First-principles data

formula; space group; system; method; remark; result; expt.
Mg2Pb2SSe3; P3m1; -; HSE06; -; calculated band gap 1.98 eV; -
Y2Ag2ZrSnS8; C2/m; -; SCAN+rVV10; -; calculated band gap 0.25 eV; -
perovskite MnTlF₃; -; -; WC; -; largest atomic spin magnetic moment 4.309 μ_B; ordered moment = 4.9 μB (cubic perovskite, for Mn, 4.2 K, neutron diffraction)
Hf3Si2; P4/mbm; -; PBEsol; -; lowest Γ-point phonon frequency excluding acoustic modes (imaginary reported as negative) 98.11 1/cm; -
KNaTl2Cl8; I-4; -3% uniaxial strain along [100]; PBEsol+D3(BJ); -; m_e* 0.53 m0; -
orthorhombic beryllium mercury copper selenide BeHgCuSe₃; Imm2, #44; constrained to the BeHgCuS₃ lattice; HSE06; -; density of states within about 0.2 eV of the Fermi energy 0.178 states/eV per atom; -
rhombohedral MgV₃Fe₈ intermetallic; R3m, #160; constrained to the MgTa₃Fe₈ lattice; r²SCAN; doubtful; "mean nearest-neighbour (NN) spacing 2.540 Å; mean distance between the vanadium site and the 16 closest atoms 2.866 Å"; -
tetragonal CuAg₂SiTe₄; I-42m, #121; -; r²SCAN; -; formation energy from the elements -0.10 eV per atom; -